DFT results

Sn2Ge2BSi7 (P1), middle pair by r²SCAN => d_min(B–B) 3.558 Å